DFT results

## CuCo2 in P-6m2
MACE-MPA-0 (machine-learned potential) results
G_VRH: 71.15 GPa
polycrystalline Young's modulus (Hill): 187.1 GPa
elastic constant C11: 290.6 GPa
elastic constant C12: 153.3 GPa
elastic constant C13: 81.14 GPa
elastic constant C33: 308.6 GPa

## Ti2Ga2SnGe in P4mm
SevenNet-l3i5 (machine-learned potential) results
G_VRH: 28.58 GPa
polycrystalline Young's modulus (Hill): 77.04 GPa
elastic constant C11: 92.00 GPa
elastic constant C12: 59.42 GPa
elastic constant C13: 68.00 GPa
elastic constant C33: 265.6 GPa

## rock-salt GaAs in Fm-3m
PET-OMat-S (machine-learned potential) results
G_VRH: 18.95 GPa
polycrystalline Young's modulus (Hill): 51.43 GPa
energy relative to zinc blende: 326.8 meV atom⁻¹
Hill-averaged Poisson ratio: 0.357
longitudinal sound speed in the polycrystalline material: 3.725 km s⁻¹
speed of sound (shear waves, polycrystal): 1.756 km s⁻¹
experimental value: GaAs (F-43m): shear modulus 48.7 GPa, Young's modulus 119 GPa (single crystal), Poisson's ratio 0.24, longitudinal speed of sound 5.24 km/s, transverse speed of sound 3.35 km/s (single crystal, 300 K, piezoelectrically active shear mode)

## ordered RuGe0.125Si0.875 in Cm
MACE-MPA-0 (machine-learned potential) results
G_VRH: 112.0 GPa
polycrystalline Young's modulus (Hill): 282.8 GPa
Hill-averaged Poisson ratio: 0.262
longitudinal sound speed in the polycrystalline material: 6.589 km s⁻¹
speed of sound (shear waves, polycrystal): 3.742 km s⁻¹
Debye temperature from elastic wave velocities: 514.1 K